Simulation summary

| Crystal | Space group | Method | M_tot (excl. Ho 4f) [μB per formula unit] |
|---|---|---|---|
| GdHoCu2O2S2 | P4mm, tetragonal | r²SCAN | 0.00 |